DFT results

Q: What does r2SCAN give for Mn$_{3}$Ta$_{2}$S$_{8}$ [Pbam]?
A: The first-neighbor distance r(Mn–S) is 2.28 angstrom and the first-neighbor distance r(Ta–S) is 2.47 angstrom.

Q: What does r2SCAN give for Fe$_{3}$Ni$_{3}$Pt$_{2}$ [Pmmm]?
A: The G-modulus is 97.3 GPa, the elastic modulus (E) is 253 GPa, the Poisson's ratio (μ) is 0.30, the ρ is 12.2 g/cm^3, the modulus of hydrostatic compression is 209 GPa and the universal elastic anisotropy (A$_{U}$) is 0.75.